Calculated properties

1. one CO molecule on free-standing monolayer H-phase MoS2 with a hole of one hexagonal ring (three Mo and three S columns): HSE06-D3(BJ) on r2SCAN+rVV10 geometries (remark: r2SCAN+rVV10 missed its lab check on the few such cases measured; the empty sheet may be in a higher spin state; one such state, which may not be the lowest) energy relative to the free gas (chemisorbed) -2.01 eV
2. one O2 molecule on free-standing graphene with a hexagonal pore made by removing one C6 ring: RPBE-D3(0) on r2SCAN+rVV10 geometries (remark: r2SCAN+rVV10 missed its lab check on the few such cases measured; one such state, which may not be the lowest) energy relative to the free gas (dissociated and chemisorbed) -9.26 eV
3. one CO2 molecule on free-standing monolayer h-BN with a 13-atom hole (the three rings about one B) whose 9 rim atoms each carry one H: HSE06-D3(BJ) on r2SCAN+rVV10 geometries (remark: r2SCAN+rVV10 missed its lab check on the few such cases measured; partly strain, at r2SCAN+rVV10's lattice constant; only a gas that has settled in a well meets a barrier) energy relative to the free gas (at the transition state for passing through) -0.104 eV
4. one H2 molecule on free-standing monolayer 1H-WS2 with a vacancy of one W and three of its S neighbours (cut from the upper face): rev-vdW-DF2 on r2SCAN+rVV10 geometries (remark: r2SCAN+rVV10 missed its lab check on the few such cases measured; the defect has reconstructed, with an atom moved to another site; one such state, which may not be the lowest) energy relative to the free gas (dissociated and chemisorbed) -0.44 eV